{"formula": "Ni2Bi3Te", "sg": "C2/m", "xc": "r2SCAN", "D(EF) with spin-orbit interaction [per eV per atom]": 0.39}
{"formula": "NpRu2RhB2", "sg": "Cmmm", "xc": "r2SCAN", "D(EF) with spin-orbit interaction [per eV per atom]": 0.52}
{"formula": "Ta3Nb4Rh", "sg": "P4/mmm", "xc": "r2SCAN", "D(EF) with spin-orbit interaction [per eV per atom]": 0.96, "atomisation energy per atom including spin-orbit effects [eV per atom]": 6.78}
{"formula": "La6In5Bi", "sg": "Immm", "xc": "r2SCAN", "D(EF) with spin-orbit interaction [per eV per atom]": 0.73}
{"formula": "Sr5CaAu6", "sg": "Immm", "xc": "r2SCAN", "D(EF) with spin-orbit interaction [per eV per atom]": 0.65}
{"formula": "FrCuAmS3", "sg": "Cmcm", "xc": "r2SCAN+rVV10", "D(EF) with spin-orbit interaction [per eV per atom]": 0.45}
{"formula": "Hf3ZrNi2", "sg": "Cmcm", "xc": "r2SCAN", "D(EF) with spin-orbit interaction [per eV per atom]": 0.70, "atomisation energy per atom including spin-orbit effects [eV per atom]": 5.79}
{"formula": "A15 V3Ir", "sg": "Pm-3n", "xc": "r2SCAN", "D(EF) with spin-orbit interaction [per eV per atom]": 0.46, "atomisation energy per atom including spin-orbit effects [eV per atom]": 5.64}
{"formula": "Pu5S6", "sg": "C2/m", "xc": "r2SCAN", "D(EF) with spin-orbit interaction [per eV per atom]": 0.76}
{"formula": "YIrCuGe2", "sg": "I-4m2", "xc": "r2SCAN", "D(EF) with spin-orbit interaction [per eV per atom]": 0.62}
{"formula": "PdCu2Au2", "sg": "Cmc2_1", "xc": "r2SCAN", "D(EF) with spin-orbit interaction [per eV per atom]": 0.33}
{"formula": "Y2MgIr4Ga3", "sg": "P-4m2", "xc": "r2SCAN", "D(EF) with spin-orbit interaction [per eV per atom]": 0.44}
{"formula": "Y2Cu2Au", "sg": "P4/mbm", "xc": "r2SCAN", "D(EF) with spin-orbit interaction [per eV per atom]": 0.74}
{"formula": "La2Ir4Sn3Sb", "sg": "P-4m2", "xc": "r2SCAN", "D(EF) with spin-orbit interaction [per eV per atom]": 0.40}
{"formula": "Ca3Ir4In7", "sg": "C2/m", "xc": "r2SCAN", "D(EF) with spin-orbit interaction [per eV per atom]": 0.46}
{"formula": "ScMgRhAu", "sg": "F-43m", "xc": "r2SCAN", "D(EF) with spin-orbit interaction [per eV per atom]": 0.60}